Simulation summary

Crystal	Symmetry	Case	Theory	Remark	Result
Al3 Os2	I4/mmm	free-standing [100] NW (diameter 0.47 nm), wire stoichiometry Al₂Os₂, 4 atoms in the 1D unit cell, temperature 300 K, axial current flow	r2SCAN	not checked against measurements; the relaxation wasn't fully converged; magnetic here, unlike the bulk, perhaps spuriously	ballistic conductance at E − EF = -0.2 eV 3.38 G₀; ballistic conductance at E − EF = -0.1 eV 3.20 G₀; ballistic conductance at E − EF = +0.1 eV 3.49 G₀; ballistic conductance at E − EF = +0.2 eV 3.57 G₀
ditantalum silicide	I4/mcm	free-standing [100] NW (diameter 0.83 nm), wire stoichiometry Ta₁₄Si₇, 21 atoms in the 1D unit cell, temperature 300 K, axial current flow	RPBE on rescaled r2SCAN geometries	not checked against measurements; functionals differ widely on its moments	Sharvin conductance 1.95 G₀; ballistic Landauer conductance per cross-sectional area G/A 0.272 ×10¹⁵ S/m²; ballistic conductance per unit area normalised by its bulk value 0.678; conductivity relative to bulk at the same constant relaxation time 0.481
niobium disilicide	P6₂22	free-standing [101̄0] NW (diameter 0.82 nm), wire stoichiometry Nb₁₀Si₂₀, 30 atoms in the 1D unit cell, temperature 300 K, axial current flow	PBEsol on rescaled r2SCAN geometries	not checked against measurements; its moments gain little, and may vanish with more k-points	ballistic conductance at E − EF = -0.2 eV 3.37 G₀; ballistic conductance at E − EF = -0.1 eV 3.11 G₀; ballistic conductance at E − EF = +0.1 eV 2.93 G₀; ballistic conductance at E − EF = +0.2 eV 2.29 G₀
tantalum disilicide	P6₂22	free-standing [21̄1̄0] NW (diameter 0.83 nm), wire stoichiometry Ta₆Si₁₂, 18 atoms in the 1D unit cell, temperature 300 K, axial current flow	r2SCAN	not checked against measurements; partly reconstructed from the ideal cut	ballistic conductance at E − EF = -0.2 eV 3.48 G₀; ballistic conductance at E − EF = -0.1 eV 4.71 G₀; ballistic conductance at E − EF = +0.1 eV 2.23 G₀; ballistic conductance at E − EF = +0.2 eV 2.80 G₀
Al3 Pd2	P3̄m1	free-standing [101̄0] NW (diameter 0.44 nm), wire stoichiometry Al₄Pd₃, 7 atoms in the 1D unit cell, temperature 300 K, axial current flow	RPBE on rescaled r2SCAN geometries	not checked against measurements; partly reconstructed from the ideal cut; run without spin, though it may be magnetic	ballistic conductance at E − EF = -0.2 eV 1.00 G₀; ballistic conductance at E − EF = -0.1 eV 1.03 G₀; ballistic conductance at E − EF = +0.1 eV 1.72 G₀; ballistic conductance at E − EF = +0.2 eV 1.09 G₀
Al1 Os1	Pm3̄m	free-standing [110] NW (diameter 0.57 nm), wire stoichiometry Al₄Os₄, 8 atoms in the 1D unit cell, temperature 300 K, axial current flow	PBEsol on rescaled r2SCAN geometries	not checked against measurements; partly reconstructed from the ideal cut; very sensitive to the Fermi level	ballistic conductance at E − EF = -0.2 eV 2.06 G₀; ballistic conductance at E − EF = -0.1 eV 2.26 G₀; ballistic conductance at E − EF = +0.1 eV 1.27 G₀; ballistic conductance at E − EF = +0.2 eV 3.61 G₀
titanium	P6₃/mmc	free-standing [101̄0] NW (diameter 0.59 nm), longitudinal transport at 300 K, 8 atoms per period	r2SCAN	not checked against measurements; partly reconstructed from the ideal cut; magnetic here, unlike the bulk, perhaps spuriously; a lower magnetic state may have been missed	Sharvin conductance 0.996 G₀; ballistic Landauer conductance per cross-sectional area G/A 0.283 ×10¹⁵ S/m²; ballistic conductance per unit area normalised by its bulk value 0.477; conductivity relative to bulk at the same constant relaxation time 0.304; percentage of ballistic conductance carried by majority-spin electrons 50 %
Mo3Al	Pm-3n	free-standing 0.81 nm diameter [110] nanowire, 24 atoms per repeat, as Al6Mo18, 300 K, current along the wire	r2SCAN	not checked against measurements; magnetic here, unlike the bulk, perhaps spuriously; functionals differ widely on its moments; its moments gain little, and may vanish with more k-points; very sensitive to the Fermi level	ballistic conductance at E − EF = -0.2 eV 2.07 G₀; ballistic conductance at E − EF = -0.1 eV 2.05 G₀; ballistic conductance at E − EF = +0.1 eV 0.949 G₀; ballistic conductance at E − EF = +0.2 eV 1.76 G₀
titanium trialuminide	I4/mmm	free-standing [001] NW (diameter 0.43 nm), D0₂₂ phase, 8 atoms per 1D cell, Al₆Ti₂, 300 K, j ∥ wire axis	RPBE on rescaled r2SCAN geometries	not checked against measurements; partly reconstructed from the ideal cut	Sharvin conductance 2.00 G₀; ballistic Landauer conductance per cross-sectional area G/A 1.04 ×10¹⁵ S/m²; ballistic conductance per unit area normalised by its bulk value 2.12; conductivity relative to bulk at the same constant relaxation time 3.55; percentage of ballistic conductance carried by majority-spin electrons 25 %
palladium monosilicide	Pnma	free-standing [010] NW (diameter 0.87 nm), wire stoichiometry Pd₇Si₇, 14 atoms in the 1D unit cell, temperature 300 K, axial current flow	RPBE on rescaled r2SCAN geometries	not checked against measurements	ballistic conductance at E − EF = -0.2 eV 4.12 G₀; ballistic conductance at E − EF = -0.1 eV 2.47 G₀; ballistic conductance at E − EF = +0.1 eV 4.75 G₀; ballistic conductance at E − EF = +0.2 eV 4.37 G₀
AuAl2	Fm-3m	free-standing 0.47 nm diameter [110] nanowire, 4 atoms per repeat, as Al3Au, 300 K, current along the wire	RPBE on rescaled r2SCAN geometries	not checked against measurements; partly reconstructed from the ideal cut	ballistic conductance at E − EF = -0.2 eV 3.84 G₀; ballistic conductance at E − EF = -0.1 eV 2.57 G₀; ballistic conductance at E − EF = +0.1 eV 2.72 G₀; ballistic conductance at E − EF = +0.2 eV 2.06 G₀
Al3 Ir1	P6₃/mmc	free-standing [21̄1̄0] NW (diameter 1.6 nm), wire stoichiometry Al₄₂Ir₁₄, 56 atoms in the 1D unit cell, temperature 300 K, axial current flow	RPBE on rescaled r2SCAN geometries	not checked against measurements; partly reconstructed from the ideal cut; a slightly lower magnetic state may exist	ballistic conductance at E − EF = -0.2 eV 8.87 G₀; ballistic conductance at E − EF = -0.1 eV 7.81 G₀; ballistic conductance at E − EF = +0.1 eV 7.67 G₀; ballistic conductance at E − EF = +0.2 eV 8.96 G₀
tantalum phosphide	I4₁md	free-standing [100] NW (diameter 1.7 nm), wire stoichiometry Ta₂₄P₂₄, 48 atoms in the 1D unit cell, temperature 300 K, axial current flow	RPBE on rescaled r2SCAN geometries	not checked against measurements	Sharvin conductance 6.37 G₀; ballistic Landauer conductance per cross-sectional area G/A 0.214 ×10¹⁵ S/m²; ballistic conductance per unit area normalised by its bulk value 4.24; conductivity relative to bulk at the same constant relaxation time 1.39; percentage of ballistic conductance carried by majority-spin electrons 55 %
iridium monosilicide	Pnma	free-standing [001] NW (diameter 0.86 nm), wire stoichiometry Ir₁₃Si₁₃, 26 atoms in the 1D unit cell, temperature 300 K, axial current flow	RPBE on rescaled r2SCAN geometries	not checked against measurements	ballistic conductance at E − EF = -0.2 eV 2.06 G₀; ballistic conductance at E − EF = -0.1 eV 2.48 G₀; ballistic conductance at E − EF = +0.1 eV 2.32 G₀; ballistic conductance at E − EF = +0.2 eV 2.33 G₀
TiAl	P4/mmm	free-standing 0.56 nm diameter [100] nanowire, indices of the four-atom cell, 6 atoms per repeat, as Al3Ti3, 300 K, current along the wire	r2SCAN	not checked against measurements; magnetic here, unlike the bulk, perhaps spuriously; functionals differ widely on its moments; another spin state competes	Sharvin conductance 1.01 G₀; ballistic Landauer conductance per cross-sectional area G/A 0.323 ×10¹⁵ S/m²; ballistic conductance per unit area normalised by its bulk value 0.379; conductivity relative to bulk at the same constant relaxation time 0.466; percentage of ballistic conductance carried by majority-spin electrons 1 %
zirconium trialuminide	I4/mmm	free-standing [100] NW (diameter 0.47 nm), D0₂₃ structure, 4 atoms per repeat unit, composition Al₃Zr, 300 K, current along the wire axis	RPBE on rescaled r2SCAN geometries	not checked against measurements; functionals differ widely on its moments; very sensitive to the Fermi level	ballistic conductance at E − EF = -0.2 eV 2.44 G₀; ballistic conductance at E − EF = -0.1 eV 2.64 G₀; ballistic conductance at E − EF = +0.1 eV 1.62 G₀; ballistic conductance at E − EF = +0.2 eV 1.99 G₀